{"compound": "gas-phase dissociative ionization e⁻ + Ni(OH)(hfac) → Ni(hfac)⁺ + OH + 2 e⁻", "system": "hfac: hexafluoroacetylacetonato", "method": "PBE0-D3(BJ)//ωB97X-D3(BJ)", "remark": "not checked against measurements", "thermochemical threshold energy at 0 K [eV]": 11.60}
{"compound": "reaction Ru(C6H6)(chd)* → Ru(cyclo[CH2CHCHCHCHCH])(C6H6)* + H* on Ru(10-15) precovered with 5.9 CO per nm²", "system": "1.69 nm² cell, chd: 1,3-cyclohexadiene", "method": "r²SCAN+rVV10//rev-vdW-DF2", "remark": "the same calculation in rev-vdW-DF2 missed its lab check on clean surfaces' barriers; the clean surface's value is doubtful", "energy of the transition state less that on the clean surface, both relative to the gas [eV]": 0.22}
{"compound": "cobalt disilicide (CoSi2)", "space_group": "Fm-3m", "system": "randomly distributed C interstitials, 5.8 defects per 100 lattice sites, starting position selected by DFT screening, no phonons, orientationally averaged", "method": "PBEsol + Kubo-Greenwood", "remark": "not checked against measurements; the interstitials may not be on their most stable site; another site could change it twofold or more", "residual resistivity [μΩ cm]": 57.3, "residual resistivity per defect concentration [μΩ cm per % of sites]": 9.9}
{"compound": "P-doped β-Ga2O3 (C2/m, 1.67% of Ga sites substituted, 6.3×10²⁰ cm⁻³)", "system": "charge-neutral periodic doping, site bonded to 4 oxygen atoms, cell fixed to the undoped r2SCAN lattice, dopant site symmetry m, no spin-orbit interaction", "method": "TASK on r²SCAN geometries", "remark": "the same calculation in HSE06 missed its lab check", "Fermi level above the valence band edge [eV]": 5.114, "rise of the absorption edge [eV]": 1.066, "optical effective mass of the electrons [m_e]": 0.469, "unscreened plasma energy [eV]": 1.93}
{"compound": "Ga vacancy (V_Ga) near the interface of an a-Al2O3 film on a-InGaZnO4", "system": "a-InGaZnO4 side of interface 1, d = 2.2 Å", "method": "TASK", "remark": "one site in one model; a metastable level in HSE06; the glass itself may hold the carrier; an unsure charge correction; the same calculation in HSE06 missed its lab check", "transition level above valence band of amorphous InGaZnO4 (-2/-3) [eV]": 0.79}
{"compound": "gaseous MnCp(CO)2(NH3)", "system": "name: amminedicarbonyl(cyclopentadienyl)manganese", "method": "ωB97M-V without VV10//ωB97X-D3(BJ)", "remark": "not checked against measurements", "mean static electronic polarizability [Å³]": 17.6}
{"compound": "alpha-quartz silica", "space_group": "P3221", "system": "aluminum at the silicon position next to aluminum at the silicon position, charge-state-specific ground-state geometry", "method": "HSEsol", "remark": "not checked against measurements", "transition level above valence band (0/-1) [eV]": 1.31, "pressure coefficient of the transition level's height above the valence band (0/-1) [meV/GPa]": -33, "pressure coefficient of the transition level's depth below the conduction band (0/-1) [meV/GPa]": 137}
{"compound": "Pd_Ni in δ-Ni2Si(100) (Ni-terminated, 0.7 Å below the surface)", "system": "cell edges b₀ < a₀ < c₀", "method": "BEEF-vdW on rescaled rev-vdW-DF2 geometries", "remark": "the same calculation in rev-vdW-DF2 missed its lab check on pure metals; the clean slab may be magnetic", "substitution energy (Pd taken from solid Pd, Ni returned to ferromagnetic solid Ni) [eV]": -0.23}